- near-interface oxygen vacancy with H and F added to it in the a-SiO2/a-InGaZnO4 stack (model 2), 0.4 Å into the amorphous SiO2 from interface 1: HSE (remark: one site in one model; includes a wider rearrangement of the stack; its depth differs with its charge; not checked against measurements) binding energy (positive if bound) relative to a free H atom and a free F atom (charge +2 before and after) 10.05 eV, binding energy (positive if bound) relative to a free H atom and a free F atom (Fermi level at the VBM of amorphous InGaZnO4) 10.05 eV, binding energy (positive if bound) relative to a free H atom and a free F atom (Fermi level at mid-gap of amorphous InGaZnO4) 10.05 eV, binding energy (positive if bound) relative to a free H atom and a free F atom (Fermi level at the CBM of amorphous InGaZnO4) 7.90 eV
- am-InGaZnO4, Ga atom (bonded to 5 O; to 4 O without the defect; 3.28 Å from the defect) at an O vacancy (charge +2; the missing O was bonded to 2 Ga and 1 Zn; nearest metals Zn at 1.6 Å, Ga at 2.3 Å, Ga at 2.3 Å, Ga at 2.6 Å and Ga at 3.2 Å): r²SCAN (remark: such values missed their lab check; a learned potential made the glass) C_Q (e²qQ/h) of ⁷¹Ga -11.9 MHz, asymmetry η_Q of the quadrupole coupling tensor 0.79
- gaseous MoCl5(AsH3), name: (arsine)pentachloromolybdenum: ωB97X-D3(BJ) ZPE 0.890 eV
- the reaction Ir(acac)2* → Ir(acac)* + acac* on Si-terminated IrSi(011) (axes b < a < c), acac: acetylacetonate: RPBE//rev-vdW-DF2 (remark: this method puts whole depositions too far uphill) reaction energy at infinite separation of the adsorbed species -0.07 eV
- gaseous MgH(NH2)⁺, doublet, cation of: amidohydridomagnesium: ωB97X-D3(BJ) Hirshfeld partial charge on magnesium 0.83 e, Hirshfeld charge of the monatomic H ligand on the Mg center -0.17 e, sum of Hirshfeld atomic charges in the amido ligand 0.34 e, Hirshfeld spin on Mg 0.04, Hirshfeld spin population of the monatomic H ligand on the central Mg 0.00, Hirshfeld spin population ρ_s(amido) 0.97
- reaction Ru(C6H6)(tmm)(g) + 4 CH3CH(CH3)OH(g) → Ru(s) + 4 CH3C(CH3)O(g) + 5 C2H4(g), tmm: trimethylenemethane: optB88-vdW//rev-vdW-DF2 (remark: this method missed its lab check, putting depositions too far uphill) ΔE_rxn (electronic) 2.14 eV, Gibbs reaction energy at 200 °C, all gases at 1 bar each -1.96 eV, Gibbs reaction energy at 300 °C, all gases at 1 bar each -2.71 eV, Gibbs reaction energy at 400 °C, all gases at 1 bar each -3.46 eV
- amorphous SiO2 with 4.1 × 10¹⁴ F atoms/cm², MoCl5 adsorbed, 1.45 nm² cell: transition-state theory on rev-vdW-DF2//r2SCAN+rVV10 (remark: not checked against measurements; one patch of a glass that a learned potential made; the slab has a lower form) decadic logarithm of the molecular desorption rate constant in s⁻¹ at 150 °C 12.3
- hydroxylated (-111) surface of monoclinic ZrO2, with 4.5 bridging OH groups per nm², reaction Ru(tmm)(CO)3 → Ru(tmm)(CO)2* + CO (Ru(tmm)(CO)3 = tricarbonyl(trimethylenemethane)ruthenium) at a full inhibitor layer of (dimethylamino)trimethylsilane (bound by SiMe3(NMe2) + H* → SiC3H9* + C2H7N; 3.0 per nm²), 1.33 nm² cell, gas at 10 Pa: transition-state theory on optB88-vdW//r2SCAN+rVV10 (remark: not checked against measurements; from a constrained structure, not a true saddle; the final products' energy is unknown; with estimated vibrations) log₁₀ of the net reaction rate per surface site (s⁻¹) at 150 °C, side reactions ignored -43.0, log₁₀ of the net reaction rate per surface site (s⁻¹) at 250 °C, side reactions ignored -35.0, log₁₀ of the net reaction rate per surface site (s⁻¹) at 350 °C, side reactions ignored -29.5
- the intermediate in the aqueous oxidation of the Si-Si bond of SiH2(OH)-SiH3 (a cluster model of silicon) by peracetic acid, 3 further explicit waters, etchant at 1 mol/L, multistep oxidation; at this point: adduct: ωB97M-V/SMD//B3LYP-D4 Wiberg index of the scissile Si–Si bond to the leaving group 0.89, q_IAO(central Si) 0.93 e, partial charge on the leaving silicon from intrinsic atomic orbital analysis 0.30 e
- gaseous RuCp(dmpd)⁺, doublet, cation of: (cyclopentadienyl)(2,4-dimethylpentadienyl)ruthenium: ωB97X-D3(BJ) Hirshfeld partial charge on ruthenium 0.48 e, Hirshfeld charge on the Cp ligand 0.22 e, Hirshfeld charge on the 2,4-dimethylpentadienyl ligand 0.30 e, Hirshfeld spin on Ru 0.74, Cp spin population (Hirshfeld) 0.09, Hirshfeld spin population on the 2,4-dimethylpentadienyl ligand 0.18
- SiH2/Si(100) adsorption system, bare p(2×2) substrate with buckled dimers, coverage 0.85 per nm², intact: r2SCAN+rVV10 shortest Si(ads)–Si(surf) bond 2.32 angstrom, largest Δd(Si-H) on adsorption -0.040 angstrom
- [Sn(C2H3N3)(H2O)3]2+ cation in aqueous media, distorted seesaw, singlet, ligand bound by 1 ring N, protonated at ring N; ligand, in any protonation state: 1,2,4-triazole: B3LYP-D4/C-PCM with no outer waters largest harmonic vibrational wave number ν̃ 3814 cm^-1
- Σ51 (117)[1-10] symmetric tilt grain boundary in fcc Ag: PBEsol + Landauer transport (remark: the same calculation in r2SCAN missed its lab check) RA product 0.124 fΩ m², average reflection probability R 9.69 %, conductance per area from the Landauer formula 0.7790 ×10¹⁵ S/m²
- alpha-Al2O3, interstitial Al, charge -2, spin 1/2, about C3 symmetry, nucleus: Al with 3 O at 1.89 Å, part of the defect and with the most spin: HSE (remark: the state is in doubt; the isotropic part lacks core polarization) ²⁷Al isotropic hyperfine coupling constant 435 MHz, b(²⁷Al) = (A_∥ − A_iso)/2 48.9 MHz
- H3O⁺-assisted hydrolysis of the Ge–N bond of Ge(OH)3-NHGe(OH)3 (a model cluster for the oxidized germanium nitride surface) in water, 3 further explicit waters, etchant at 1 mol/L, associative path: ωB97M-V/C-PCM//B3LYP-D4 (remark: this method missed its lab check; a lower path may exist) largest free energy barrier at 25 °C measured from the reactants or any preceding minimum 41.3 kJ mol⁻¹, base-10 logarithm of the per-bond Eyring rate in s⁻¹ at 25 °C and an etchant concentration of 1 mol L⁻¹ 5.6
- a-HfO2 slab with 6.7 surface OH per nm², reaction O-H* + HfCp(NMe2)3 → O-Hf(C5H5)(NMe2)2* + HNMe2 (HfCp(NMe2)3 = (cyclopentadienyl)tris(dimethylamido)hafnium) at a full inhibitor layer of pivalic acid (bound by tBuCOOH + OH* → C5H9O2* + H2O; 3.3 per nm²), less one molecule per cell,, 1.19 nm² cell, gas at 10 Pa: transition-state theory on optB88-vdW//r2SCAN+rVV10 (remark: not checked against measurements; one patch of a glass that a learned potential made; with estimated vibrations) log10 of the rate constant from the adsorbed state in s⁻¹ at 250 °C -15.0
- amorphous multicomponent oxide with In, Ga and Zn cations in a mole ratio of 3:1:2, O atom (bonded to 4 In at 2.10 to 2.55 Å), defect-free, quenched sample 4: r2SCAN with semicore states (remark: such values missed their lab check; a learned potential made the glass) NQCC C_Q for ¹⁷O 3.09 MHz
- bond scission step Si(CH3)3(OC(CH3)(CHC(CH3)(O)))(ad) → Si(CH3)2(OC(CH3)(CHC(CH3)(O)))(ad) + CH3(ad) at the (111) face of Ir: optB88-vdW//rev-vdW-DF2 (remark: the same calculation in rev-vdW-DF2 missed its lab check) activation barrier relative to the adsorbed reactant 1.33 eV, transition-state energy referenced to the vapor-phase reactant -0.93 eV
- wurtzite CoO(0001) with 5.7 bridging OH per nm² (a model of cobalt's native oxide), reaction [C2H3O2]* + HfCl4 → Cl* + [C2H3O2]HfCl3* at a full inhibitor layer of acetic acid (bound by AcOH + OH* → C2H3O2* + H2O; 5.7 per nm²), 1.40 nm² cell: optB88-vdW//r2SCAN+rVV10 (remark: not checked against measurements; a higher saddle may lie on the way; an unconfirmed saddle; this method nearly closes the oxide's gap) E_TS − E(separated reactants) -0.22 eV, barrier height measured from the adsorbed state 0.31 eV
- decomposition of surface-bound Mo(OH)Cl4 to surface-bound MoOCl4 and hydrogen adatom on Mo(111): harmonic transition-state theory on optB88-vdW//rev-vdW-DF2 (remark: the same calculation in rev-vdW-DF2 missed its lab check on barriers; only an estimate, as no saddle converged; a reactant or product has no intact minimum; further bonds break past the saddle) log10 of the forward rate coefficient in s⁻¹ at 200 °C 0.0, log10 of the forward rate coefficient in s⁻¹ at 300 °C 2.2, log10 of the forward rate coefficient in s⁻¹ at 400 °C 3.8
- rhombohedral perovskite AlLaO3, Si-on-Al substitution, in the growth that favours it most, with chemical potentials relative to the elements of 0 eV for Si and -1.27 eV for Al: r2SCAN with HSE06 band edges + a hydrogenic model with r2SCAN's band mass (remark: not checked against measurements) E_form at the VBM (q = 0) 2.22 eV
- Si2W in No. 139, vacancy-mediated Cu diffusion, on Si's site, paired with a vacancy of Si: PBEsol on r2SCAN geometries (remark: not checked against measurements; activation energies built on it missed their lab check) migration barrier within the (001) plane 0.67 eV, E_m (3D), upper bound 1.84 eV, highest saddle-point energy for solute jumps, relative to the most stable solute–vacancy pair 0.67 eV
- gas-phase dissociative electron attachment e⁻ + Hf(MeCp)2 → Hf(MeCp) + MeCp⁻: B2GP-PLYP-D3(BJ)//ωB97X-D3(BJ) (remark: not checked against measurements; a ground state's spin is unsure; spin-contaminated) minimum energy thermochemically required for the reaction at 0 K 3.08 eV
- In at the coincidence interface of Cu(111) with Si-terminated 3C-SiC(111), one solute atom per 0.72 nm², matched at 13:9 surface cells, rotated by 13.9°, SiC strained by -1.4% and -1.4%: r²SCAN (remark: not checked against measurements; an idealized interface, with no sites tried inside the SiC) energy change on moving the solute from a substitutional site in bulk Cu to the most stable segregation site -0.06 eV